Li₂CdGeSe₂Te₂ [Fmm2] by LDA -> calculated band gap 0.41 eV
Rb₃TaTe₄ (rubidium tantalum telluride) [I-43m], +3.6% (001) biaxial strain, out-of-plane dimension fixed by HSE06 -> electron effective mass 0.82 electron masses
RbFeGaF₆ (rubidium iron gallium fluoride) [P312] by rSCAN (remark: doubtful: it includes the strain energy of another functional's geometry) -> formation energy -2.77 eV per atom
Ta-W-Mo compound Ta₃W₂Mo [Cmmm], -0.5% isotropic strain within the (100) plane by PBEsol -> density of states within about 0.4 eV of the Fermi level 0.734 states/eV per atom, mean in-plane stress, positive in tension -1.681 GPa